DFT results

Formula & Space group & Case & Theory & Calculated widest gap near the Fermi level [eV] & Calculated gap between filled and empty levels [eV] \\
\hline
cubic perovskite strontium metasilicate & - & point defect $\mathrm{Ge_{Si}}$, substituted fraction x = 1/8 & TPSSh & 3.560 & 3.560 \\
tetragonal Cs$_2$NaLiTe$_2$ & P$\bar{4}$m2 & - & HSE06 & 2.954 & 2.954 \\